DFT results

vacancy-ordered double perovskite Cs₂HfI₆, free holes / HSE06 + SOC / maximum S²σ/τ at 300 K 19 ×10¹⁰ W/(m K² s) / maximum S²σ/τ at 600 K 47 ×10¹⁰ W/(m K² s) / maximum S²σ/τ at 900 K 60 ×10¹⁰ W/(m K² s)
BaTa₂O₃(PO₄)₂ (space group R-3m), electrons as charge carriers / HSE06 + SOC / maximum S²σ/τ at 300 K 11 ×10¹⁰ W/(m K² s) / maximum S²σ/τ at 600 K 33 ×10¹⁰ W/(m K² s) / maximum S²σ/τ at 900 K 53 ×10¹⁰ W/(m K² s)
Tl₂TeBr₆ (space group P4/mnc), electrons as charge carriers / HSE06 + SOC / largest ratio of power factor to scattering time at 300 K with a thermopower of at least 100 μV/K in magnitude 6.6 ×10¹⁰ W/(m K² s)
anti-Ruddlesden-Popper Ca₄P₂O, free holes / HSE06 + SOC / maximum S²σ/τ at 300 K 10 ×10¹⁰ W/(m K² s) / maximum S²σ/τ at 600 K 30 ×10¹⁰ W/(m K² s) / maximum S²σ/τ at 900 K 50 ×10¹⁰ W/(m K² s)
monoclinic Cu₂GeS₃, electrons as charge carriers / HSE06 + SOC / largest ratio of power factor to scattering time at 300 K with a thermopower of at least 100 μV/K in magnitude 1.7 ×10¹⁰ W/(m K² s) / largest ratio of power factor to scattering time at 600 K with a thermopower of at least 100 μV/K in magnitude 19 ×10¹⁰ W/(m K² s)
rhombohedral SnTe, free holes / r²SCAN + SOC (remark: The undoped crystal's own electrons and holes change the coefficient by 10 μV/K or more up to 10¹⁸ per cm³ at 300 K, up to 10¹⁹ at 600 K and up to 10²⁰ at 900 K, and the second set's often at heavier doping and lower temperature too. Those values hang on the gap, and on giving electrons and holes the same relaxation time. r2SCAN usually makes a gap too narrow. HSE06 gives these bands a gap of 0.23 eV) / maximum S²σ/τ at 300 K 30 ×10¹⁰ W/(m K² s) / maximum S²σ/τ at 600 K 90 ×10¹⁰ W/(m K² s) / maximum S²σ/τ at 900 K 150 ×10¹⁰ W/(m K² s)
AsS₂ (space group P2₁), electrons as charge carriers / HSE06 + SOC / maximum S²σ/τ at 300 K 7.5 ×10¹⁰ W/(m K² s) / maximum S²σ/τ at 600 K 20 ×10¹⁰ W/(m K² s) / maximum S²σ/τ at 900 K 32 ×10¹⁰ W/(m K² s)
Rb4Mg3H10 (space group Cmce), electrons / HSE06 + SOC / maximum S²σ/τ at 300 K 11 ×10¹⁰ W/(m K² s) / maximum S²σ/τ at 600 K 28 ×10¹⁰ W/(m K² s) / maximum S²σ/τ at 900 K 40 ×10¹⁰ W/(m K² s)
C₄H₆N₁₁NaO₂ (space group C2/c), free holes / HSE06 + SOC / maximum S²σ/τ at 300 K 5.6 ×10¹⁰ W/(m K² s) / maximum S²σ/τ at 600 K 9.2 ×10¹⁰ W/(m K² s) / maximum S²σ/τ at 900 K 11 ×10¹⁰ W/(m K² s)
Ta₂O₅ (space group C2/m), electrons as charge carriers / r²SCAN + SOC / maximum S²σ/τ at 300 K 11 ×10¹⁰ W/(m K² s) / maximum S²σ/τ at 600 K 35 ×10¹⁰ W/(m K² s) / maximum S²σ/τ at 900 K 60 ×10¹⁰ W/(m K² s)
ordered Sr₀.₂₅Ca₀.₇₅HfO₃ (space group Pm), free holes / HSE06 + SOC / maximum S²σ/τ at 300 K 11 ×10¹⁰ W/(m K² s) / maximum S²σ/τ at 600 K 20 ×10¹⁰ W/(m K² s) / maximum S²σ/τ at 900 K 24 ×10¹⁰ W/(m K² s)
vacancy-ordered double perovskite Rb₂TeBr₆ (space group Fm-3m), free holes / r²SCAN + SOC / maximum S²σ/τ at 300 K 21 ×10¹⁰ W/(m K² s) / maximum S²σ/τ at 600 K 29 ×10¹⁰ W/(m K² s) / maximum S²σ/τ at 900 K 31 ×10¹⁰ W/(m K² s)
ZnGaAlTe₃Se (space group P1), electrons as charge carriers / HSE06 + SOC / maximum S²σ/τ at 300 K 5.3 ×10¹⁰ W/(m K² s) / maximum S²σ/τ at 600 K 19 ×10¹⁰ W/(m K² s) / maximum S²σ/τ at 900 K 40 ×10¹⁰ W/(m K² s)
SrAg₂SnSe₄ (space group I222), electrons as charge carriers / r²SCAN + SOC (remark: The undoped crystal's own electrons and holes change the coefficient by 10 μV/K or more up to 10¹⁹ per cm³ at 600 K and up to 10¹⁹ at 900 K, and the second set's often at heavier doping and lower temperature too. Those values hang on the gap, and on giving electrons and holes the same relaxation time. r2SCAN usually makes a gap too narrow. HSE06 gives these bands a gap of 0.62 eV) / maximum S²σ/τ at 300 K 11 ×10¹⁰ W/(m K² s) / maximum S²σ/τ at 600 K 19 ×10¹⁰ W/(m K² s) / maximum S²σ/τ at 900 K 23 ×10¹⁰ W/(m K² s)
SrTi(PO₄)₂ (space group C2/c), electrons as charge carriers / HSE06 + SOC / maximum S²σ/τ at 300 K 16 ×10¹⁰ W/(m K² s) / maximum S²σ/τ at 600 K 18 ×10¹⁰ W/(m K² s) / maximum S²σ/τ at 900 K 17 ×10¹⁰ W/(m K² s)
C₆H₁₂CaO₁₄P₂ (space group P-1), free holes / HSE06 + SOC (remark: The holes are so heavy that they may hop rather than move in bands, which the calculation assumes) / maximum S²σ/τ at 300 K 3.6 ×10¹⁰ W/(m K² s) / maximum S²σ/τ at 600 K 2.5 ×10¹⁰ W/(m K² s) / maximum S²σ/τ at 900 K 1.8 ×10¹⁰ W/(m K² s)